Calculated properties

* trigonal LuInGa2O6 (P-3m1), biaxially strained by -3% in the (0001) plane: DFT-PBEsol a 3.271 angstrom, unit-cell parameter c 12.19 angstrom, volumetric mass density 7.718 g cm⁻³, mean nearest-neighbour distance 1.978 angstrom, shortest Lu nearest-neighbour distance 2.171 angstrom, distance from lutetium to the furthest atom in its first coordination sphere 2.171 angstrom
* tetragonal InAl2 (I4/mmm), at p = 4 GPa: DFT-PBEsol a 3.013 angstrom, unit-cell parameter c 12.09 angstrom, volumetric mass density 5.107 g cm⁻³, mean nearest-neighbour distance 2.842 angstrom